Simulation summary

Q: What does DFT-PBEsol give for AlO(OH) (space group R3m)?
A: The minimum principal converse piezoelectric coefficient d with the field along the polar axis is 1.4 pC/N, the maximum thickness-shear electromechanical coupling coefficient k² is 22.4 %, the highest e31,f of a substrate-clamped film is 0.69 C/m2 and the max. harvester FoM e31,f²/ε is 6.0 GPa.

Task: estimate the DFT-r2SCAN result for KBaTiTaO6 (space group R3m, #160).
Answer: minimum principal converse piezoelectric coefficient d with the field along the polar axis 7.9 pC/N and maximum thickness-shear electromechanical coupling coefficient k² 87.4 %

Q: What does r2SCAN+rVV10 give for BaCdSiS4 (space group Ama2, #40)?
A: The minimum principal converse piezoelectric coefficient d with the field along the polar axis is 1.0 pC/N, the maximum thickness-shear electromechanical coupling coefficient k² is 2.0 %, the highest e31,f of a substrate-clamped film is 0.15 C/m2 and the max. harvester FoM e31,f²/ε is 0.3 GPa.

Task: estimate the DFT-PBEsol result for BiGaO3 (space group R3c).
Answer: minimum principal converse piezoelectric coefficient d with the field along the polar axis 3.9 pC/N, maximum thickness-shear electromechanical coupling coefficient k² 46.2 %, highest e31,f of a substrate-clamped film 4.92 C/m2 and max. harvester FoM e31,f²/ε 40.3 GPa

Task: estimate the DFT-PBEsol result for alpha-beryllia.
Answer: minimum principal converse piezoelectric coefficient d with the field along the polar axis -0.6 pC/N, maximum thickness-shear electromechanical coupling coefficient k² 0.5 %, highest e31,f of a substrate-clamped film 0.30 C/m2 and max. harvester FoM e31,f²/ε 1.3 GPa